Relaxed structures from a DFT study of these cases:
- C on Ga's site with added H near the interface of Si3N4 on the polar faces of GaN
- C on Ga's site near the interface of Si3N4 on the polar faces of GaN

They can include metastable forms and reference structures, such as a clean host or a free molecule. Learned potentials proposed many of the starting structures, and made any amorphous part.

A periodic cell (Ga75H22N146Si50, charge +1), relaxed in r2SCAN:
293
Lattice="11.4786 0 0 -0.4415 11.4701 0 -0.2932 -0.2245 23.9293" pbc="T T T"
H 7.244 10.336 0.019
N 10.153 1.238 0.445
N 0.003 6.637 0.511
N 9.185 4.406 0.677
N 6.15 4.977 0.731
N 1.682 0.455 0.84
N 6.99 1.978 0.794
N 3.847 2.709 0.811
N 0.739 3.566 0.815
N 5.274 8.128 0.836
N 2.172 8.909 0.779
N 10.536 9.648 0.782
N 4.304 11.106 0.778
N 8.292 7.365 0.92
N 7.417 10.424 1.01
N 3.048 5.798 1.178
Ga 8.736 2.503 1.252
Ga 4.868 6.311 1.308
Ga 1.696 7.13 1.273
Ga 10.113 7.859 1.346
Ga 9.229 10.986 1.32
Ga 0.382 1.679 1.365
Ga 5.693 3.179 1.406
Ga 2.539 3.975 1.408
Ga 10.941 4.882 1.415
Ga 0.829 10.212 1.388
Ga 6.527 0.289 1.45
Ga 3.373 0.9 1.456
Ga 7.861 5.565 1.456
Ga 3.918 9.362 1.487
Ga 7.007 8.641 1.557
Ga 3.038 5.846 3.215
N 0.352 1.76 3.341
N 8.793 2.515 3.27
N 10.972 4.845 3.335
N 4.884 6.356 3.317
N 1.643 7.157 3.292
N 10.099 7.858 3.307
N 9.22 10.95 3.298
N 6.529 0.211 3.402
N 3.472 0.964 3.406
N 5.646 3.277 3.365
N 2.559 3.984 3.378
N 7.878 5.557 3.375
N 3.905 9.372 3.404
N 0.812 10.142 3.359
N 7.001 8.63 3.458
Ga 1.678 0.468 3.995
Ga 10.087 1.248 3.998
Ga 7.009 2.009 3.965
Ga 3.902 2.748 4.042
Ga 0.798 3.525 4.015
Ga 9.211 4.275 3.986
Ga 6.106 5.04 4.021
Ga -0.061 6.614 4.019
Ga 8.346 7.346 4.017
Ga 2.118 8.886 4.028
Ga 10.527 9.659 3.979
Ga 7.456 10.444 4.011
Ga 5.232 8.104 4.062
Ga 4.342 11.171 4.059
H 2.992 5.714 5.183
N 7.001 1.998 5.933
N 9.217 4.281 5.934
N 10.526 9.653 5.937
N 1.685 0.465 5.965
N 10.087 1.23 5.959
N 3.896 2.748 5.988
N 0.809 3.515 5.966
N 6.11 5.041 5.96
N -0.066 6.589 5.963
N 8.338 7.35 5.956
N 5.222 8.098 5.991
N 2.127 8.879 5.972
N 7.45 10.422 5.959
N 4.34 11.16 5.999
N 3.015 5.795 6.19
Ga 6.557 0.216 6.607
Ga 3.445 0.961 6.634
Ga 0.369 1.731 6.637
Ga 8.759 2.499 6.595
Ga 5.671 3.25 6.608
Ga 10.978 4.794 6.608
Ga 7.888 5.558 6.571
Ga 10.094 7.887 6.609
Ga 7.005 8.636 6.585
Ga 3.892 9.376 6.626
Ga 0.802 10.162 6.632
Ga 9.212 10.917 6.618
Ga 2.557 3.959 6.688
Ga 4.836 6.319 6.658
Ga 1.669 7.129 6.652
N 8.756 2.501 8.543
N 7.878 5.568 8.504
N 6.993 8.631 8.524
N 6.545 0.198 8.564
N 3.444 0.968 8.585
N 0.385 1.73 8.605
N 5.663 3.242 8.553
N 2.571 4.006 8.614
N 10.993 4.793 8.554
N 4.795 6.294 8.583
N 1.709 7.098 8.572
N 10.106 7.907 8.555
N 3.889 9.358 8.559
N 0.815 10.153 8.599
N 9.212 10.912 8.574
Ga 9.203 4.303 9.141
Ga 8.331 7.358 9.132
Ga 10.081 1.229 9.207
Ga 6.992 1.982 9.2
Ga 6.134 5.015 9.184
Ga 3.011 5.803 9.227
Ga -0.065 6.604 9.165
Ga 5.235 8.093 9.167
Ga 2.132 8.87 9.25
Ga 7.442 10.401 9.198
Ga 4.317 11.143 9.189
Ga 1.704 0.446 9.299
Ga 3.903 2.742 9.251
Ga 0.82 3.51 9.278
Ga 10.543 9.684 9.296
N 8.343 7.378 11.044
N 10.061 1.243 11.143
N 9.197 4.342 11.061
N 6.143 4.983 11.126
N -0.063 6.635 11.076
N 5.245 8.051 11.095
N 4.276 11.095 11.121
N 6.993 1.961 11.163
N 3.899 2.753 11.195
N 3.004 5.802 11.163
N 2.147 8.836 11.197
N 7.429 10.395 11.161
N 1.716 0.429 11.277
N 0.822 3.525 11.264
N 10.553 9.744 11.324
Ga 6.476 0.156 11.723
Ga 8.773 2.565 11.709
Ga 10.956 4.868 11.674
Ga 7.872 5.625 11.731
Ga 4.797 6.252 11.72
Ga 10.089 7.9 11.745
Ga 7 8.59 11.716
Ga 5.671 3.215 11.797
Ga 1.674 7.052 11.831
Ga 3.933 9.287 11.773
Ga 3.488 0.961 11.883
Ga 0.346 1.706 11.872
Ga 2.603 4.05 11.941
Ga 9.125 11.001 11.881
Ga 0.927 10.105 12.025
H 0.197 1.501 13.406
H 3.758 1.109 13.462
N 6.103 -0.013 13.552
N 8.944 2.947 13.56
N 10.791 5.197 13.6
N 8.082 5.774 13.644
N 5.014 6.097 13.612
N 9.998 7.819 13.639
N 6.985 8.28 13.603
N 2.954 4.269 13.809
N 1.403 7.12 13.75
N 4.06 8.677 13.756
N 9.028 -0.015 13.936
N 5.583 3.127 13.876
H -0.016 4.532 14.018
N 1.568 9.808 13.965
H 6.554 3.375 14.102
Si 9.148 4.569 14.095
H 4.264 9.613 14.142
Si 8.403 7.417 14.158
Si 5.498 7.605 14.203
Si -0.218 6.833 14.274
Si 4.56 4.642 14.365
H 0.446 2.65 14.458
Si 2.384 8.329 14.49
H 9.326 10.958 14.486
Si 5.6 1.317 14.582
Si 6.961 11.161 14.621
Si 8.835 1.706 14.718
N 0.551 3.39 15.157
N 7.256 1.36 15.285
Si 2.175 3.894 15.273
Si 0.893 10.59 15.257
N 1.519 0.797 15.508
N 10.669 10.633 15.683
N 9.202 4.32 15.761
N 4.656 0.443 15.907
N 10.095 1.827 15.917
N 3.368 2.726 15.854
N 5.696 7.635 15.914
N 8.472 7.851 15.864
N 6.589 10.16 15.929
N -0.384 6.782 16.022
N 4.714 4.82 16.095
Si 10.614 3.45 16.179
N 2.804 8.032 16.178
Si -0.104 0.794 16.284
Si 3.02 1.163 16.28
H 9.048 5.111 16.372
N 1.955 5.243 16.402
Si 7.04 8.576 16.445
Si 9.808 7.577 16.902
Si 4.377 7.916 16.906
N 1.291 10.021 16.901
Si 5.272 10.85 16.918
Si 4.54 3.327 16.984
H 6.424 2.046 17.061
Si 3.451 5.381 17.205
Si 0.503 5.742 17.155
Si -0.362 10.187 17.303
N 4.251 9.565 17.538
N 11.078 4.199 17.619
Si 2.513 9.159 17.604
N 5.698 2.344 17.721
H 6.811 6.031 17.833
N 2.592 1.336 17.93
N 10.308 8.904 17.948
N -0.144 0.304 18.009
N 9.399 6.424 18.091
N 4.065 6.685 18.106
N 6.863 0.104 18.172
N 3.499 3.989 18.204
N 7.089 8.753 18.158
H 2.037 0.599 18.336
H 8.76 2.125 18.625
N 0.608 6.733 18.594
Si 7.927 5.978 18.79
Si 2.665 2.718 18.93
Si 7.377 10.345 18.883
Si 5.924 1.254 19.144
N 9.642 2.192 19.128
Si 10.067 3.873 19.054
N 8.358 4.411 19.329
N 2.11 8.839 19.341
Si 10.361 0.67 19.418
Si 10.567 6.501 19.373
N 8.981 10.657 19.513
Si 10.113 9.284 19.649
Si 6.502 8.112 19.717
Si 4.279 6.266 19.823
N 4.979 -0.081 19.948
Si 1.609 7.257 19.938
N 1.29 3.015 19.96
N 3.795 2.293 20.13
N 10.93 4.967 20.085
N 5.434 4.89 20.168
N 7.495 6.845 20.246
N 2.569 5.848 20.28
N 9.899 7.758 20.324
N 4.895 7.91 20.278
N 6.639 9.74 20.32
N 6.393 2.457 20.364
Si 7.117 4.015 20.419
N 2.142 0.304 20.508
Si 1.131 4.644 20.605
N -0.027 9.873 20.611
Si 1.717 10.05 20.585
Si 4.892 3.356 20.74
Si 3.776 0.728 20.783
Si 4.781 9.722 20.802
Si 1.129 1.584 21.046
N 10.988 0.924 21.138
H -0.387 10.687 21.125
Si 8.685 7.36 21.464
H 0.17 8.228 21.522
N 0.704 7.359 21.563
N 3.137 9.862 21.684
Si 7.261 10.078 21.917
N 8.363 0.27 22.151
N 7.369 4.278 22.16
N 0.785 4.827 22.328
N 8.199 8.726 22.33
N 4.511 3.636 22.404
N 9.535 6.009 22.35
N 5.531 10.131 22.41
H 7.561 0.812 22.496
N 4.085 0.928 22.46
Si 9.801 1.246 22.49
N 1.673 2.293 22.532
N 10.117 3.025 22.51
H 5.499 6.111 22.554
Si -0.184 6.228 22.614
Si 8.967 4.385 22.825
Si 5.804 4.706 22.904
Si 3.432 2.39 23.016
Si 0.366 3.34 23.018
Si 4.054 10.821 22.952
H 1.946 8.735 23.687
H 10.171 9.408 23.689
H 7.946 7.305 23.838
H 5.044 8.026 23.751

A periodic cell (Ga75H22N146Si50, charge -1), relaxed in r2SCAN:
293
Lattice="11.4786 0 0 -0.4415 11.4701 0 -0.2932 -0.2245 23.9293" pbc="T T T"
H 7.289 10.289 0.022
N 10.174 1.226 0.437
N 0.041 6.63 0.55
N 7.021 1.945 0.728
N 9.176 4.406 0.685
N 6.135 4.984 0.74
N 1.705 0.437 0.849
N 3.846 2.722 0.82
N 0.747 3.565 0.819
N 3.061 5.786 0.809
N 2.176 8.856 0.847
N 10.555 9.634 0.794
N 4.308 11.107 0.783
N 8.312 7.347 0.94
N 5.278 8.112 0.853
N 7.438 10.401 1.012
Ga 8.744 2.495 1.249
Ga 9.249 10.971 1.326
Ga 6.546 0.275 1.44
Ga 0.415 1.68 1.362
Ga 5.72 3.155 1.368
Ga 2.579 4.101 1.434
Ga 10.945 4.874 1.424
Ga 4.753 6.291 1.369
Ga 1.803 7.022 1.395
Ga 10.143 7.837 1.364
Ga 0.86 10.188 1.404
Ga 3.384 0.929 1.486
Ga 7.83 5.553 1.488
Ga 3.928 9.351 1.498
Ga 7.006 8.613 1.562
N 0.354 1.729 3.337
N 8.816 2.499 3.263
N 5.723 3.203 3.288
N 2.489 3.991 3.335
N 10.943 4.838 3.341
N 4.839 6.412 3.299
N 10.115 7.843 3.322
N 9.234 10.936 3.303
N 6.55 0.187 3.394
N 3.489 1.002 3.427
N 7.836 5.541 3.402
N 1.726 7.067 3.373
N 3.914 9.399 3.415
N 0.831 10.128 3.374
N 7.025 8.624 3.465
Ga 7.033 1.987 3.946
Ga 1.707 0.467 3.992
Ga 10.101 1.234 3.993
Ga 0.78 3.508 3.981
Ga 9.184 4.277 3.983
Ga 5.975 5.002 4.045
Ga 3.116 5.732 4.02
Ga -0.027 6.598 4.018
Ga 8.347 7.317 4.018
Ga 5.24 8.114 4.041
Ga 2.137 8.849 4.023
Ga 10.545 9.645 3.979
Ga 7.47 10.427 4.006
Ga 3.934 2.864 4.052
Ga 4.344 11.195 4.055
H 4.348 4.535 4.666
N 7.011 1.994 5.928
N 0.819 3.516 5.949
N 9.23 4.277 5.94
N 10.533 9.654 5.943
N 1.687 0.46 5.97
N 10.098 1.229 5.962
N 3.897 2.705 6.032
N 6.166 5.052 6.014
N 2.993 5.844 6.007
N -0.069 6.591 5.971
N 8.353 7.355 5.964
N 5.231 8.096 5.986
N 2.131 8.889 5.978
N 7.459 10.42 5.963
N 4.351 11.157 6.005
Ga 6.563 0.217 6.594
Ga 3.447 0.952 6.635
Ga 0.388 1.742 6.62
Ga 8.765 2.5 6.583
Ga 5.671 3.259 6.59
Ga 2.593 4.032 6.598
Ga 10.993 4.792 6.587
Ga 7.911 5.563 6.577
Ga 4.788 6.293 6.599
Ga 1.7 7.108 6.611
Ga 10.105 7.886 6.599
Ga 7.005 8.626 6.571
Ga 3.902 9.369 6.606
Ga 0.812 10.16 6.62
Ga 9.22 10.918 6.608
N 8.764 2.503 8.543
N 11 4.796 8.549
N 7.899 5.575 8.522
N 7.001 8.633 8.523
N 6.552 0.2 8.564
N 3.447 0.962 8.599
N 0.394 1.734 8.604
N 5.674 3.241 8.555
N 2.58 4.024 8.571
N 4.794 6.296 8.559
N 1.712 7.105 8.56
N 10.113 7.913 8.557
N 3.896 9.36 8.555
N 0.82 10.158 8.601
N 9.219 10.916 8.575
Ga 9.215 4.305 9.132
Ga -0.054 6.608 9.144
Ga 8.34 7.364 9.125
Ga 5.238 8.087 9.14
Ga 10.091 1.235 9.193
Ga 6.998 1.985 9.187
Ga 3.902 2.754 9.211
Ga 0.84 3.521 9.242
Ga 6.138 5.025 9.15
Ga 3.015 5.809 9.194
Ga 2.138 8.87 9.228
Ga 7.447 10.402 9.182
Ga 4.324 11.143 9.177
Ga 1.71 0.449 9.291
Ga 10.55 9.686 9.282
N 8.35 7.386 11.044
N 10.069 1.248 11.138
N 9.204 4.344 11.06
N 6.148 4.992 11.11
N 3.008 5.809 11.148
N -0.059 6.64 11.068
N 5.25 8.054 11.082
N 4.283 11.097 11.118
N 6.998 1.964 11.162
N 3.901 2.763 11.176
N 0.831 3.532 11.247
N 2.15 8.841 11.189
N 7.435 10.398 11.156
N 1.724 0.436 11.285
N 10.56 9.749 11.324
Ga 6.483 0.158 11.713
Ga 8.778 2.568 11.699
Ga 10.965 4.872 11.656
Ga 7.876 5.628 11.713
Ga 4.801 6.256 11.7
Ga 10.095 7.905 11.736
Ga 7.002 8.593 11.705
Ga 5.674 3.226 11.77
Ga 1.679 7.056 11.816
Ga 3.937 9.287 11.752
Ga 3.502 0.973 11.859
Ga 0.353 1.719 11.859
Ga 2.607 4.059 11.92
Ga 9.132 11.005 11.863
Ga 0.932 10.11 12.014
H 0.198 1.526 13.396
N 6.103 -0.022 13.543
H 3.821 1.139 13.452
N 8.945 2.952 13.554
N 10.794 5.203 13.591
N 8.083 5.779 13.635
N 5.013 6.102 13.601
N 9.999 7.824 13.635
N 6.984 8.284 13.597
N 1.403 7.126 13.743
N 4.06 8.679 13.748
N 2.95 4.275 13.798
N 9.023 -0.006 13.936
N 5.578 3.136 13.862
H -0.015 4.538 14.008
N 1.57 9.813 13.966
H 6.549 3.38 14.091
Si 9.15 4.574 14.082
H 4.265 9.617 14.129
Si 8.402 7.421 14.15
Si 5.496 7.609 14.195
Si -0.217 6.838 14.267
H 0.444 2.656 14.449
Si 4.557 4.647 14.351
Si 2.385 8.334 14.483
H 9.321 10.966 14.482
Si 5.575 1.316 14.554
Si 6.956 11.17 14.618
Si 8.826 1.712 14.71
N 0.549 3.394 15.152
N 7.243 1.37 15.268
Si 2.173 3.902 15.264
Si 0.892 10.592 15.256
N 1.514 0.8 15.502
N 10.667 10.636 15.681
N 3.363 2.73 15.843
N 9.201 4.326 15.75
N 4.647 0.444 15.898
N 10.09 1.831 15.909
N 5.693 7.643 15.907
N 8.469 7.857 15.859
N 6.587 10.168 15.927
N -0.387 6.788 16.018
N 4.707 4.826 16.083
Si 10.611 3.455 16.172
N 2.802 8.036 16.172
Si -0.109 0.799 16.281
Si 3.015 1.168 16.275
H 9.047 5.117 16.362
N 1.951 5.25 16.395
Si 7.037 8.583 16.443
Si 9.805 7.582 16.901
Si 4.374 7.921 16.902
N 1.288 10.024 16.9
Si 5.268 10.858 16.917
Si 4.534 3.333 16.974
H 6.416 2.049 17.052
Si 3.447 5.387 17.199
Si 0.5 5.748 17.154
Si -0.365 10.194 17.304
N 4.247 9.57 17.53
N 11.073 4.204 17.611
Si 2.509 9.16 17.606
N 5.69 2.349 17.709
H 6.813 6.044 17.834
N 2.585 1.345 17.921
N 10.302 8.912 17.944
N -0.148 0.313 18.004
N 9.397 6.431 18.09
N 4.063 6.69 18.099
N 6.852 0.114 18.17
N 3.493 3.993 18.19
N 7.085 8.762 18.155
H 2.047 0.602 18.34
N 0.605 6.742 18.59
H 8.735 2.134 18.657
Si 7.926 5.986 18.795
Si 2.669 2.723 18.931
Si 7.369 10.355 18.882
Si 10.059 3.88 19.049
Si 5.907 1.269 19.147
N 9.641 2.2 19.114
N 8.353 4.419 19.327
N 2.106 8.842 19.338
Si 10.359 0.681 19.422
Si 10.566 6.506 19.376
N 8.976 10.667 19.504
Si 10.108 9.291 19.65
Si 6.503 8.12 19.724
Si 4.278 6.268 19.824
N 4.973 -0.075 19.943
Si 1.605 7.26 19.947
N 1.298 3.021 19.958
N 3.82 2.288 20.103
N 5.429 4.893 20.15
N 10.926 4.969 20.072
N 7.5 6.854 20.247
N 2.566 5.852 20.27
N 9.898 7.765 20.32
N 4.894 7.916 20.272
N 6.638 9.75 20.318
N 6.402 2.467 20.358
Si 7.118 4.029 20.432
N 2.139 0.314 20.5
Si 1.121 4.646 20.613
N -0.03 9.884 20.6
Si 1.717 10.059 20.586
Si 4.896 3.361 20.745
Si 3.774 0.732 20.79
Si 4.777 9.734 20.807
N 10.986 0.93 21.131
Si 1.127 1.591 21.051
H -0.388 10.7 21.113
Si 8.695 7.365 21.478
H 0.165 8.225 21.524
N 0.705 7.36 21.562
N 3.135 9.876 21.676
Si 7.256 10.094 21.92
N 8.361 0.28 22.151
N 7.363 4.302 22.162
N 0.767 4.822 22.317
N 8.201 8.743 22.316
N 4.514 3.635 22.396
N 9.549 6.023 22.365
N 5.525 10.147 22.402
N 4.076 0.939 22.461
Si 9.801 1.252 22.508
N 1.67 2.296 22.528
N 10.109 3.028 22.508
H 5.488 6.118 22.537
H 7.576 0.804 22.562
Si -0.158 6.234 22.665
Si 8.963 4.392 22.843
Si 5.785 4.725 22.932
Si 3.426 2.404 23.04
Si 0.368 3.344 23.036
Si 4.05 10.833 22.967
H 10.199 9.396 23.702
H 5.034 7.991 23.767
H 1.937 8.62 23.755
H 7.963 7.259 23.858

A periodic cell (Ga75H22N146Si50, charge -1), relaxed in r2SCAN:
293
Lattice="11.4786 0 0 -0.4415 11.4701 0 -0.2932 -0.2245 23.9293" pbc="T T T"
N 10.163 1.225 0.45
N 0.032 6.621 0.544
N 6.998 1.993 0.74
N 9.188 4.404 0.688
N 1.696 0.43 0.85
N 3.842 2.704 0.849
N 0.767 3.562 0.845
N 6.13 4.987 0.774
N 2.135 8.846 0.79
N 10.526 9.636 0.793
N 4.301 11.089 0.765
N 3.066 5.773 0.874
N 8.317 7.336 0.901
N 5.261 8.075 0.859
N 7.415 10.407 0.99
Ga 8.736 2.499 1.254
Ga 6.536 0.297 1.412
Ga 0.408 1.67 1.374
Ga 5.698 3.174 1.417
Ga 10.953 4.868 1.429
Ga 4.755 6.279 1.449
Ga 1.785 7.023 1.371
Ga 10.135 7.837 1.356
Ga 3.892 9.324 1.444
Ga 0.833 10.18 1.391
Ga 9.219 10.967 1.357
Ga 3.384 0.884 1.492
Ga 2.594 4.083 1.482
Ga 7.847 5.556 1.471
Ga 7.006 8.603 1.513
N 6.546 0.285 3.328
N 0.355 1.73 3.348
N 8.807 2.508 3.267
N 10.97 4.822 3.347
N 10.12 7.835 3.314
N 3.814 9.336 3.329
N 9.177 10.927 3.323
N 3.5 0.915 3.434
N 5.651 3.284 3.373
N 2.579 3.997 3.421
N 7.882 5.529 3.387
N 4.822 6.363 3.41
N 1.682 7.068 3.352
N 7.06 8.553 3.391
N 0.783 10.123 3.364
Ga 1.698 0.439 3.994
Ga 10.08 1.216 3.995
Ga 7.015 2.02 3.952
Ga 3.909 2.709 4.034
Ga 0.809 3.5 4.002
Ga 9.215 4.258 3.988
Ga 6.091 5.057 4.026
Ga 3.042 5.816 3.988
Ga -0.051 6.591 4.022
Ga 8.363 7.318 4.004
Ga 2.092 8.853 4.002
Ga 10.499 9.651 3.98
Ga 7.326 10.392 4.039
Ga 5.25 8.21 4.087
Ga 4.43 11.065 4.085
H 5.65 9.891 4.7
N 7.004 1.98 5.933
N 9.212 4.271 5.943
N 10.535 9.644 5.946
N 1.675 0.46 5.973
N 10.093 1.228 5.965
N 3.895 2.75 5.99
N 0.805 3.509 5.962
N 6.113 5.02 5.973
N 3.012 5.8 5.958
N -0.069 6.58 5.972
N 8.339 7.343 5.957
N 5.213 8.047 6.048
N 2.132 8.875 5.965
N 7.492 10.423 6.013
N 4.301 11.195 6.062
Ga 6.55 0.193 6.601
Ga 3.425 0.981 6.641
Ga 0.372 1.732 6.626
Ga 8.756 2.486 6.588
Ga 5.671 3.233 6.592
Ga 2.571 4.025 6.601
Ga 10.976 4.787 6.594
Ga 7.879 5.554 6.562
Ga 4.776 6.277 6.615
Ga 1.713 7.089 6.592
Ga 10.096 7.878 6.6
Ga 6.991 8.629 6.577
Ga 3.904 9.374 6.612
Ga 0.815 10.148 6.618
Ga 9.233 10.914 6.624
N 8.755 2.495 8.548
N 7.877 5.564 8.507
N 1.714 7.089 8.541
N 6.996 8.623 8.533
N 6.545 0.193 8.576
N 3.432 0.977 8.606
N 0.384 1.729 8.609
N 5.664 3.232 8.553
N 2.571 4.019 8.568
N 10.989 4.789 8.552
N 4.782 6.274 8.571
N 10.107 7.903 8.557
N 3.888 9.355 8.565
N 0.818 10.15 8.602
N 9.223 10.911 8.593
Ga 9.201 4.299 9.129
Ga -0.056 6.601 9.138
Ga 8.332 7.353 9.123
Ga 5.231 8.077 9.136
Ga 10.084 1.229 9.204
Ga 6.989 1.974 9.192
Ga 3.893 2.755 9.225
Ga 0.829 3.513 9.245
Ga 6.127 5.011 9.161
Ga 3.007 5.799 9.205
Ga 2.133 8.859 9.225
Ga 7.445 10.395 9.184
Ga 4.312 11.143 9.171
Ga 1.7 0.444 9.295
Ga 10.548 9.677 9.287
N 8.345 7.375 11.043
N 10.063 1.244 11.148
N 9.196 4.339 11.058
N 6.142 4.983 11.117
N -0.062 6.634 11.063
N 5.244 8.045 11.081
N 4.273 11.094 11.117
N 6.991 1.959 11.167
N 3.894 2.761 11.185
N 0.824 3.527 11.249
N 3 5.802 11.154
N 2.142 8.832 11.188
N 7.43 10.391 11.161
N 1.716 0.431 11.29
N 10.556 9.741 11.328
Ga 6.476 0.15 11.713
Ga 8.77 2.564 11.703
Ga 10.957 4.868 11.654
Ga 7.87 5.622 11.718
Ga 4.795 6.251 11.704
Ga 10.09 7.897 11.734
Ga 6.996 8.585 11.702
Ga 3.93 9.281 11.747
Ga 5.669 3.219 11.781
Ga 1.672 7.051 11.82
Ga 3.495 0.966 11.862
Ga 0.347 1.714 11.865
Ga 2.599 4.054 11.928
Ga 9.126 10.997 11.865
Ga 0.927 10.103 12.016
H 0.197 1.529 13.403
N 6.097 -0.026 13.545
H 3.819 1.135 13.456
N 8.942 2.948 13.557
N 10.79 5.197 13.591
N 8.079 5.773 13.638
N 5.007 6.098 13.604
N 9.995 7.817 13.634
N 6.981 8.277 13.596
N 1.399 7.122 13.746
N 4.056 8.674 13.748
N 2.945 4.27 13.804
N 9.019 -0.01 13.94
N 5.574 3.133 13.868
H -0.018 4.532 14.006
N 1.567 9.81 13.967
H 6.545 3.377 14.098
Si 9.147 4.569 14.086
H 4.262 9.613 14.124
Si 8.398 7.416 14.151
Si 5.492 7.605 14.195
Si -0.221 6.833 14.268
Si 4.553 4.644 14.356
H 0.439 2.655 14.453
Si 2.383 8.33 14.485
H 9.317 10.961 14.485
Si 5.569 1.312 14.556
Si 6.951 11.168 14.618
Si 8.822 1.707 14.713
N 0.545 3.391 15.158
N 7.238 1.366 15.27
Si 2.169 3.897 15.27
Si 0.891 10.59 15.258
N 1.513 0.798 15.507
N 10.666 10.635 15.683
N 3.361 2.728 15.85
N 9.199 4.324 15.754
N 4.644 0.442 15.904
N 10.086 1.828 15.913
N 5.691 7.64 15.908
N 8.467 7.853 15.859
N 6.584 10.166 15.928
N -0.39 6.782 16.019
N 4.705 4.823 16.087
Si 10.606 3.451 16.177
N 2.801 8.033 16.174
Si -0.111 0.797 16.284
Si 3.013 1.166 16.283
H 9.045 5.115 16.365
N 1.949 5.247 16.399
Si 7.035 8.58 16.442
Si 9.802 7.578 16.901
Si 4.373 7.918 16.904
N 1.286 10.021 16.901
Si 5.266 10.856 16.919
Si 4.533 3.332 16.979
H 6.413 2.047 17.055
Si 3.445 5.385 17.203
Si 0.497 5.744 17.156
Si -0.366 10.192 17.304
N 4.246 9.567 17.533
N 11.07 4.2 17.616
Si 2.508 9.157 17.606
N 5.691 2.35 17.714
H 6.812 6.034 17.837
N 2.584 1.345 17.929
N 10.301 8.908 17.943
N -0.148 0.31 18.007
N 9.396 6.426 18.091
N 4.062 6.688 18.103
N 6.853 0.114 18.171
N 3.492 3.993 18.196
N 7.086 8.759 18.153
H 2.043 0.604 18.348
N 0.605 6.738 18.59
H 8.731 2.131 18.678
Si 7.925 5.981 18.798
Si 2.668 2.724 18.939
Si 7.37 10.354 18.879
N 9.643 2.197 19.124
Si 10.06 3.877 19.057
Si 5.91 1.27 19.15
N 8.354 4.416 19.341
N 2.104 8.84 19.337
Si 10.362 0.677 19.428
Si 10.567 6.502 19.376
N 8.977 10.664 19.504
Si 10.108 9.288 19.648
Si 6.502 8.119 19.722
Si 4.278 6.267 19.829
N 4.971 -0.071 19.942
Si 1.604 7.258 19.947
N 1.296 3.019 19.968
N 3.816 2.294 20.115
N 10.929 4.968 20.077
N 5.426 4.892 20.165
N 7.498 6.853 20.247
N 2.565 5.851 20.274
N 9.9 7.761 20.318
N 4.894 7.915 20.271
N 6.637 9.749 20.313
N 6.4 2.467 20.368
Si 7.115 4.031 20.446
N 2.139 0.314 20.506
Si 1.123 4.643 20.621
N -0.029 9.882 20.598
Si 1.717 10.058 20.584
Si 3.773 0.735 20.794
Si 4.894 3.36 20.763
Si 4.778 9.734 20.801
N 10.988 0.926 21.141
Si 1.128 1.59 21.062
H -0.389 10.695 21.116
Si 8.696 7.366 21.471
H 0.162 8.222 21.524
N 0.704 7.358 21.563
N 3.136 9.873 21.669
Si 7.257 10.095 21.914
N 8.361 0.285 22.145
N 7.363 4.298 22.179
N 0.773 4.821 22.327
N 8.209 8.749 22.304
N 4.514 3.63 22.419
N 9.548 6.019 22.358
N 5.526 10.148 22.392
H 7.566 0.821 22.516
N 4.078 0.936 22.465
Si 9.803 1.25 22.519
N 1.676 2.294 22.542
N 10.123 3.027 22.524
H 5.494 6.108 22.558
Si -0.163 6.229 22.66
Si 8.969 4.389 22.846
Si 5.783 4.717 22.96
Si 4.048 10.826 22.958
Si 3.429 2.394 23.061
Si 0.382 3.344 23.056
H 1.861 8.605 23.697
H 10.148 9.403 23.702
H 7.99 7.222 23.817
H 4.999 7.872 23.768
H 6.987 10.089 23.927
